First-principles data

According to r2SCAN+rVV10, MoO2Cl2 adsorbed on a full inhibitor layer of aniline (bound by aniline → C6H6N* + ½ H2; 1.9 per nm²) on bare Ru(0001) (1.57 nm² cell) has a shortest distance from the molecule's Mo to the surface's Ru of 2.64 Å, a height of the precursor's Mo above the undisturbed layer's top heavy atom of 0.0 Å and a net Bader charge of the adsorbed molecule of -1.12 e.
At the HSE06 (partly with r2SCAN force constants) + T-matrix level, Mn on C's site in 3C-SiC (F-43m) (charge +1, 2 unpaired electrons, Mn relaxed off the site, like an interstitial beside a vacancy) (remark: not checked against measurements; the defect's scattering is probably a little low; a weak resonance can come from the cell's size; leaves out scattering by the defect's spin or reorientation; from a small supercell, whose images affect the defect strongly) shows a resonant phonon-scattering frequency of 4.4 THz.
According to DFT (r2SCAN), a chlorine-for-aluminum substitution in tetragonal HfAl$_{3}$ (I4/mmm) (the 4d Al site, D022 structure) has a relaxation volume (256-site supercell) of 3.2 Å³ and a distance from the defect atom to the nearest Hf atom of 2.87 Å.
According to HSE06 on r2SCAN geometries, an O atom (bonded to 2 Ga and 1 Zn at 1.83 to 2.00 Å) in amorphous phase of InGaZnO$_{4}$ (270 K/ps quench) (defect-free, quenched sample 7) (remark: such values missed their lab check; a learned potential made the glass) has a quadrupole coupling C_Q of ¹⁷O of 5.84 MHz.
According to ωB97M-V//r2SCAN+rVV10, the reaction Hf(C2H5)3* + F* + C2H6(g) → Hf(C2H5)4* + HF(g) at a top Hf atom (originally bonded to 5 F and 1 O) on a-HfO$_{2}$ with an areal fluorine density of 6.7×10¹⁴ cm⁻² (1.19 nm² cell) (remark: not checked against measurements; a state may be metastable; one patch of a glass that a learned potential made; the surface is metastable, as it has a lower form) has a reaction energy of the ligand's uptake of 3.35 eV.
According to PBEsol on HSE06 geometries, oxygen in an interstitial position in wurtzite aluminum nitride (charge -1, spin 1/2, about Cs symmetry, nucleus: Al with 1 O at 1.73 Å and 3 N at 1.88 Å, 3.14 Å from the atom with the most spin) (remark: this charge is never the stable one; the isotropic part lacks core polarization) has an isotropic ²⁷Al hyperfine coupling a of -7.49 MHz and an axial ²⁷Al hyperfine coupling b (A∥ = a + 2b) of 1.12 MHz.
According to hybrid DFT (HSE06), Mo on Cu's site in Cu2O (Pn-3m) has a distance from the Mo atom to its nearest neighbour, O (charge +2) of 1.96 Å, a displacement of the Mo atom from the lattice site (charge +2) of 0.26 Å, a distance from the Mo atom to its nearest neighbour, O (charge +1) of 1.69 Å, a displacement of the Mo atom from the lattice site (charge +1) of 0.27 Å, a distance from the Mo atom to its nearest neighbour, O (charge 0) of 1.72 Å and a displacement of the Mo atom from the lattice site (charge 0) of 0.48 Å.
At the transition-state theory on RPBE//r2SCAN+rVV10 level, the etch step (*O)3Si(OH) + HF(g) → (*O)3SiF + H2O(g) (HF replacing OH) on amorphous SiO$_{2}$ surface with 1.4 free OH/nm² (at the Si that starts bonded to O at 1.62, O at 1.64, O at 1.64 and O at 1.66 Å, whose 1.62 Å bond breaks, 1.45 nm² cell) (remark: r2SCAN+rVV10 missed its lab check on barriers; one patch of a glass that a learned potential made; one site of one small amorphous model; other bonds change too; the surface is metastable, as it has a lower form) shows a log10 of the rate of crossing the barrier in s⁻¹ (from the gas at 1 Torr, per free site, 25 °C) of -16.6, a log10 of the rate of crossing the barrier in s⁻¹ (from the gas at 1 Torr, per free site, 250 °C) of -8.6 and a log10 of the rate of crossing the barrier in s⁻¹ (from the gas at 1 Torr, per free site, 600 °C) of -4.3.
At the RPBE//rev-vdW-DF2 level, adsorbed C$_{2}$H$_{4}$ on Rh(111) with preadsorbed CH at 4.0 per nm² (1.01 nm² cell) (remark: the same calculation in rev-vdW-DF2 missed its lab check on clean surfaces) shows an adsorption energy (negative if bound) of -0.25 eV and a change in adsorption energy from the clean surface (positive if weaker) of 0.26 eV.
According to PBEsol ΔSCF on r2SCAN geometries, an Al atom (bonded to 3 O at 1.76 to 1.81 Å and 1 N at 1.87 Å; bonded to the added N; 3.1 Å into the amorphous Al2O3 from the electrode's outer plane) at interstitial N (1.3 Å outside the electrode's outer plane) in a stack of a-Al$_{2}$O$_{3}$ between two Mo(110) contacts (6.2 extra O/nm²) (remark: atoms' shifts narrowly missed their lab check; one small model of the interface; the stack has a lower, rebuilt form; includes a wider rearrangement of the stack; the frozen core made Al's shifts 12% off in test molecules) has a core-level Al 2p binding-energy shift (relative to the same atom without the defect) of -0.77 eV, an initial-state part of the Al 2p shift (relative to the same atom without the defect) of -0.66 eV and a final-state (screening) part of the Al 2p shift (relative to the same atom without the defect) of -0.11 eV.
At the r2SCAN+rVV10 level, wurtzite-type Al$_{0.75}$Sc$_{0.25}$N with yttrium substituted on 16.7% of the cation sites ((0001) film at -1% biaxial strain, one quasi-random Al28Sc12Y8N48 cell) (remark: not checked against measurements) shows a longitudinal sound speed along c at open circuit of 8.15 km/s.
At the scalar-relativistic r2SCAN level, a single gas-phase pair of neutral Li and W atoms (lowest electronic state found, the interaction energy over the bare nuclei's repulsion) (remark: not checked against measurements) shows a screening function (0.125 Å apart) of 0.364, a screening function (0.15 Å apart) of 0.311, a screening function (0.2 Å apart) of 0.229, a screening function (0.25 Å apart) of 0.174, a screening function (0.3 Å apart) of 0.136 and a screening function (0.35 Å apart) of 0.108.
According to scalar-relativistic ωB97M-V, a single gas-phase pair of neutral C and Cr atoms (lowest electronic state found, classical scattering by the repulsive part of the potential, by centre-of-mass energy) (remark: not checked against measurements) has a momentum-transfer cross section (at 100 eV) of 1.83 Å², a momentum-transfer cross section (at 300 eV) of 1.08 Å², a momentum-transfer cross section (at 1000 eV) of 0.483 Å² and a momentum-transfer cross section (at 3000 eV) of 0.194 Å².
At the ωB97M-V//ωB97X-D3(BJ) level, gaseous FeH2(CO)4 (name: tetracarbonyldihydridoiron) (remark: not checked against measurements) shows a vertical ionization energy of 9.19 eV.
At the RPBE//rev-vdW-DF2 level, the reaction CH$_{2}$NH* → CH$_{2}$* + NH* on Si-terminated PtSi(011) (axes b < a < c) (remark: not checked against measurements; the surface itself rearranges) shows a reaction energy (each species adsorbed separately) of 0.90 eV.
At the HSE06 ΔSCF on r2SCAN geometries level, a carbon–fluorine defect pair ($\mathrm{C_{O}}$–$\mathrm{F_{O}}$) in β-gallia (charge +1, on the O site with 3 Ga at 1.84 to 1.94 Å, atom: C with 1 O at 1.62 Å and 3 Ga at 1.93 to 1.95 Å, part of the defect) (remark: such values missed their lab check) shows a core-level C 1s binding-energy shift (relative to interstitial C at charge +4) of -8.24 eV.